Computed values

gas-phase reaction TaEt5 + H2O → TaEt4(OH) + C2H6 by ωB97M(2)//PBE0-D3(BJ) (remark: not checked against measurements; the barrier from the reactants' complex may be much higher) -> H_TS − ΣH(separated reactants) at 298 K, one step 16.1 kJ/mol